Task: estimate the r2SCAN result for Ti2B2O7 (C2/c).
Answer: heat of formation -2.9 eV per atom

Task: estimate the r2SCAN result for the (01-15) surface plane of Ge3 La1 (R-3m).
Answer: work function 3.8 eV

Task: estimate the r2SCAN result for YAlGeTe (P-3m1).
Answer: r2SCAN electron-phonon resistivity at room temperature in the lowest-resistivity direction 107.25 μΩ cm, maximum-to-minimum directional resistivity ratio from the r²SCAN functional 2.53, r2SCAN electron-phonon resistivity at 77 K in the Ziman approximation 21.36 μΩ cm, temperature coefficient of the phonon-limited resistivity at room temperature in r2SCAN 0.368 % per K, Drude mean free time of electrons at room temperature from the r2SCAN functional 15.4 fs and ħω_p (r²SCAN) 1.54 eV

Q: What does r2SCAN give for As1 K1 O6 Te1 (P-31c)?
A: The area-weighted mean surface energy from the Wulff construction is 0.57 J/m², the largest {hkl} Wulff area fraction is 56 %, the equilibrium crystal shape (ECS) flatness is 1.65, the elongation of the equilibrium morphology is 1, the Wulff crystal sphericity is 0.90 and the formation energy at a particle size of 5 nm is -1.340 eV per atom.

Task: estimate the r2SCAN result for NiCr3Ru4(BO3)8 (R-3) (species: H2).
Answer: −ΔE_rxn for H2 uptake 1.84 eV per molecule and first-step gravimetric H2 capacity 0.19 %

Q: What does r2SCANh give for In8 O32 P1 V7 (Cmm2)?
A: The volume per atom is 13 Å^3/atom.

Task: estimate the DD-r2SCANH with spin-orbit coupling result for Y2O2Se (yttrium oxyselenide) (P-3m1).
Answer: computed energy band gap 3.7 eV

Q: What does a hydrogen-like model (on r2SCAN+rVV10's band mass) give for Li on Be's site in Be5Sb2Te4 (I41/amd) (remark: a hydrogen-like estimate)?
A: The acceptor level above the VBM is 0.14 eV and the deepest defect level measured from the nearest band edge is 0.14 eV.

Q: What does r2SCAN give for Ca1 F6 Ge1 (R-3)?
A: The mass per unit volume is 3.31 g/cm^3, the decomposition energy (negative if stable) is -39 meV per atom and the cohesive energy per atom is 4.68 eV per atom.

Q: What does r2SCAN+rVV10 give for Bi8 H1 Lu8 Na16 Te32 (C2/m) (without spin polarization)?
A: The volume per atom is 31 Å^3/atom.

Q: What does r2SCAN give for Pd15 Te4 (P213) (without spin polarization)?
A: The heat of formation is -0.2 eV per atom.

Q: What does r2SCAN, quasi-harmonic to first order give for Al2 Mg3 Ni3 (P4/mmm)?
A: The r²SCAN orientation-averaged coefficient of linear thermal expansion at room temperature is 16.2 10⁻⁶/K, the mean α_L (r²SCAN, 300–1000 K) is 17.2 10⁻⁶/K, the thermodynamic Gruneisen parameter γ_th at room temperature from the r2SCAN meta-GGA is 1.54 and the constant-volume thermal pressure coefficient at room temperature from the r2SCAN functional is 3.94 MPa/K.